DFT results

We ran r²SCAN on PtGaGe in No. 216 and found that its bulk modulus is 133 GPa.